Simulation summary

r²SCAN+rVV10 gives the ruthenium bromide RuBr3 (P63/mcm) a width of the hyperbolic frequency range of 0.54 eV and an average interband ε₂ between 800 and 2500 nm of 0.81. r2SCAN gives Ca2LaMg2In2 intermetallic (R-3m) a magnetic moment per atom of 0.11 μ_B/atom. r2SCAN gives La3Au3Al intermetallic (C2/m) an EFG tensor eigenvalue Vzz for Al of 1.82 ×10²¹ V/m², an asymmetry parameter of the electric field gradient at Al of 0.13, a magnitude of the Al quadrupole coupling constant of 6.44 MHz and a position of the highest-frequency peak in the aluminum NQR spectrum of 1.93 MHz. r2SCAN gives the sodium thallium zirconium fluoride NaTlZrF6 (P-31c) a shortest Zr–F bond length of 2.02 Å, a shortest Na–F bond length of 2.30 Å and a shortest Tl–F bond length of 2.81 Å.